LAK on r²SCAN geometries gives a Zn atom (bonded to 6 O; to 5 O without the defect; 2.23 Å from the defect) at an O vacancy (charge +2; the missing O was bonded to 1 In, 2 Ga and 1 Zn; nearest metals In at 2.0 Å, Ga at 2.0 Å, Zn at 2.2 Å, Ga at 2.4 Å and Ga at 3.4 Å) in amorphous In-Ga-Zn oxide (In:Ga:Zn = 2:3:1) (remark: such values missed their lab check; a learned potential made the glass; includes a lasting rearrangement of the glass; the sign means little, as η is near 1) a quadrupole coupling C_Q of ⁶⁷Zn of 11.7 MHz. PBEsol on HSE06 geometries predicts that Co on Hf's site in HfZrO4 (Pc) (polar orthorhombic phase, Hf and Zr in alternate (001) planes, charge -3, spin 1, about C1 symmetry, nucleus: Zr with 7 O at 1.97 to 2.29 Å, 3.15 Å from the atom with the most spin) has a net spin on the atom (in its Voronoi cell) of -0.041 electrons. rev-vdW-DF2 predicts that (C5H5)Hf(N(CH3)2)3 adsorbed on HfN(100) with mixed Hf/N termination (remark: this method missed its lab check on binding energies; some starts fell apart, so it may be short-lived) has a harmonic free energy of adsorption at 10 Pa (200 °C) of -0.47 eV, a harmonic free energy of adsorption at 10 Pa (300 °C) of -0.10 eV and a harmonic free energy of adsorption at 10 Pa (400 °C) of 0.28 eV. r²SCAN gives an O atom (bonded to 2 Ga and 2 Zn; to 1 Ga and 2 Zn without the defect; 2.59 Å from the defect) at interstitial H (charge -1; as H on metal; nearest metals Zn at 1.6 Å, Zn at 1.8 Å, Ga at 3.1 Å, Ga at 3.2 Å and Zn at 3.3 Å) in amorphous gallium zinc oxide with an atomic Ga:Zn ratio of 1:1 (remark: such values missed their lab check; a learned potential made the glass; usually not the lowest form at this charge) a quadrupole coupling C_Q of ¹⁷O of -2.84 MHz and a field-gradient asymmetry η of 0.37. r²SCAN gives an O atom (of a hydroxyl; neighbours Ga at 2.21 Å (which has 5 O), In at 2.22 Å (5 O), In at 2.32 Å (5 O); H at 0.979 Å; 0.98 Å from the defect) at an O vacancy holding two H (charge +2; as one H on metal and a hydroxyl; the missing O was bonded to 3 In; nearest metals In at 2.1 Å, In at 2.1 Å, In at 2.2 Å, In at 3.0 Å and In at 3.5 Å) in amorphous 4:1:1 indium-gallium-zinc oxide (remark: such values missed their lab check; a learned potential made the glass; the structure isn't a minimum in HSE06) a quadrupole coupling C_Q of ¹⁷O of -5.33 MHz and a field-gradient asymmetry η of 0.60. r²SCAN on HSE06 geometries predicts that a pair made of Sn substituting for Hf and S substituting for O in monoclinic HfO2 (P2_1/c) (charge +1, spin 1/2, on the O site with 3 Hf at a mean 2.08 Å, about C1 symmetry, nucleus: Hf with 6 O at 2.06 to 2.18 Å and 1 S at 2.48 Å, 2.48 Å from the atom with the most spin) (remark: this charge is never the stable one; the isotropic part lacks core polarization) has an isotropic ¹⁷⁷Hf hyperfine coupling a of -12.4 MHz and an axial ¹⁷⁷Hf hyperfine coupling b (A∥ = a + 2b) of -0.75 MHz. PBEsol ΔSCF on r²SCAN+rVV10 geometries gives an N atom (bonded to 2 C) of intact adsorbed pyridine on bare diamond(100), with symmetric dimers (2×1) (coverage 0.99 per nm²) (remark: less sure, as electrons probably drifted into a level that the hole pulls down) a core-level N 1s binding energy (from the vacuum level of the adsorbate-free surface, calibrated to one measured line) of 403.86 eV. PBEsol on HSE06 geometries predicts that B on Si's site next to interstitial F in zinc-blende SiGe (F-43m) (an ordered alloy, charge -1, spin 1/2, about C3v symmetry, nucleus: B with 1 F at 1.43 Å and 3 Ge at 2.14 Å, part of the defect, 3.63 Å from the atom with the most spin) (remark: this charge is never the stable one; probably depends on the cell's size) has an isotropic ¹¹B hyperfine coupling a of 2.48 MHz, an axial ¹¹B hyperfine coupling b (A∥ = a + 2b) of 0.68 MHz, a quadrupole coupling eQVzz/h of ¹¹B of 0.94 MHz and a net spin on the atom (in its Voronoi cell) of 0.007 electrons. r²SCAN gives Y- and Mo-codoped o-HfO2 (Pca2₁), Y at 6.25% and Mo at 3.12% of the cation sublattice (stress-free, one quasi-random Hf29Y2MoO64 cell, single domain, axis 1 the long one and 3 along the polarization as counted from fluorite) (remark: not checked against measurements) a piezoelectric constant d33 of -1.7 pm/V, a piezoelectric constant d31 of -5.5 pm/V, a piezoelectric constant d32 of -2.0 pm/V, a piezoelectric constant d15 of -3.9 pm/V, a piezoelectric constant d24 of 7.2 pm/V and a piezoelectric constant d33,f of a clamped film (along c) of -3.69 pm/V. RPBE on r²SCAN geometries gives Pt migration by the vacancy mechanism in NiSi2 (Fm-3m) (on Si's site, paired with a vacancy of Si) (remark: the same calculation in r2SCAN missed its lab check; a lower, disordered structure isn't counted; may not be converged with the cell's size; an upper bound) an activation energy of diffusion at a fixed vacancy concentration of 1.74 eV. r²SCAN with HSE06 band edges predicts that Be substituting for Ce in ceria (CeO2) (in the growth that favours it most, with chemical potentials relative to the elements of -4.85 eV for Be and -8.97 eV for Ce) (remark: not checked against measurements) has a formation energy with Fermi level at valence band top (charge -2) of 8.23 eV and a formation energy with Fermi level in mid gap of 4.60 eV. TASK predicts that Ga vacancy point defect near the junction of GaN(0001) and Al0.25Ga0.75N lattice-coherent with it in the plane (1.0 Å into the Al0.25Ga0.75N from interface 2, the N face, (000-1), of GaN against Al0.25Ga0.75N, at a site bonded to 4 N) (remark: one site in one model; shallow levels aren't counted; the defect moves or rebonds away from this site) has a stable charge with the Fermi level at the VBM of GaN of 3 e and a stable charge with the Fermi level at the CBM of GaN of -3 e. PBEsol on r²SCAN geometries gives vacancy-assisted Mo migration in OsAl (Pm-3m) (on Al's site, paired with a vacancy of Al, rich limits set by the pure elements or spontaneous vacancies, ignoring other compounds) (remark: the same calculation in r2SCAN missed its lab check; diffusion in real samples may be far faster) an activation energy of diffusion with equilibrium vacancies (Os-rich) of 7.20 eV and an activation energy of diffusion with equilibrium vacancies (Al-rich) of 7.91 eV. optB88-vdW//rev-vdW-DF2 gives the reaction cyclo[CH(SiH2)CHCHCHCH]* → (Cp)* + SiH2* on Si/Ti-terminated Ti5Si3(0001) (remark: not checked against measurements; the program warned about an electronic state) a reaction energy (each species adsorbed separately) of -0.94 eV. r²SCAN predicts that a Ga atom (bonded to 4 O; 3.96 Å from the defect) at interstitial H (charge +1; as a hydroxyl; nearest metals In at 2.4 Å, In at 2.6 Å, In at 2.6 Å, In at 2.8 Å and In at 2.9 Å) in amorphous In-Ga oxide (In:Ga = 3:1) (remark: such values missed their lab check; a learned potential made the glass) has a quadrupole coupling C_Q of ⁷¹Ga of -22.4 MHz and a field-gradient asymmetry η of 0.80. HISS predicts that Ga on Sb's site in zinc-blende GaSb (F-43m) (net spin 0 μB at charge 0 and 1 μB at charge -1) (remark: the spin is unsure; this method missed its lab check) has a transition level above valence band (0/-1) of 0.19 eV and a transition level below conduction band (0/-1) of 0.89 eV. HSE06//r²SCAN+rVV10 gives a rutile-type SnO2(110) slab with 1.6 HBr per nm² adsorbed on its originally bare surface (1.29 nm² cell) (remark: sensitive to the slab's thickness) a highest occupied level of the slab's upper half (relative to vacuum) of -8.43 eV and a lowest unoccupied level of the slab's upper half (relative to vacuum) of -6.05 eV. DD-r²SCAN gives N on O's site next to Sn on Si's site in alpha-quartz SiO2 (P3221) (in its lowest form at each charge) (remark: the supercell may bias an open shell's anisotropy; not checked against measurements) a slope of the formation energy with tensile biaxial strain in the (001) plane (charge 0) of -69 meV/%, a slope of the formation energy with tensile strain under uniaxial stress along [100] (charge 0, minimum over orientations) of -60 meV/% and a slope of the formation energy with tensile strain under uniaxial stress along [100] (charge 0, maximum over orientations) of 8 meV/%. r²SCAN on HSE06 geometries predicts that a pair made of a P vacancy defect and N substituting for P in cubic InP (F-43m) (charge 0, spin 1/2, about C1 symmetry, nucleus: P with 4 In at 2.54 to 2.63 Å, 6.3 Å from the atom with the most spin) (remark: this charge is never the stable one; the isotropic part lacks core polarization) has an isotropic ³¹P hyperfine coupling a of 62.6 MHz and an axial ³¹P hyperfine coupling b (A∥ = a + 2b) of 2.51 MHz. harmonic transition-state theory on rev-vdW-DF2 gives the reaction Co(EtCp)2* → Co(EtCp)* + (EtCp)* on Si-terminated CoSi2(111) precovered with 6.1 Co per nm² (1.49 nm² cell) (remark: this method missed its lab check on clean surfaces' barriers; the path may rise further; only an estimate, as no saddle converged; may be too fast, as any rise to the separated fragments isn't counted) a log10 of the forward rate constant in s⁻¹ (200 °C) of -0.6, a log10 of the forward rate constant in s⁻¹ (300 °C) of 1.8, a log10 of the forward rate constant in s⁻¹ (400 °C) of 3.4 and a log10 of the reaction probability per collision from the gas (300 °C) of -0.2. r²SCAN+rVV10//rev-vdW-DF2 predicts that the reaction Al(acac)Cl2* → AlCl2* + acac* on Al/Cu-terminated θ-CuAl2(101) (acac: acetylacetonate) (remark: this method puts whole depositions too far uphill) has a reaction energy (each species adsorbed separately) of 0.37 eV. ωB97M-V//ωB97X-D3(BJ) gives the gas-phase dissociative ionization e⁻ + InMe2(iPr-amd) → InMe(iPr-amd)⁺ + CH3 + 2 e⁻ (iPr-amd: N,N'-diisopropylacetamidinato) (remark: not checked against measurements) a thermochemical threshold energy at 0 K of 8.10 eV. optB86b-vdW on r²SCAN geometries gives Pd migration by the vacancy mechanism in TaC (Fm-3m) (on C's site, paired with a vacancy of C, rich limits set by the pure elements or spontaneous vacancies, ignoring other compounds) (remark: the same calculation in r2SCAN missed its lab check; diffusion in real samples may be far faster) an activation energy of diffusion with equilibrium vacancies (Ta-rich) of 3.15 eV and an activation energy of diffusion with equilibrium vacancies (C-rich) of 3.74 eV. HSE06 ΔSCF on r²SCAN+rVV10 geometries gives a Si atom (bonded to 3 C and N) of intact adsorbed SiMe3(NMe2) on AlN(0001), with three F for every four top Al atoms (coverage 1.00 per nm²) (remark: not checked against measurements; the slab has an unscreened polarization field; a bond of the surface opens) a core-level Si 2p3/2 binding-energy shift (relative to Si bonded to N and 3 C in gaseous SiMe3(NMe2)) of 1.02 eV.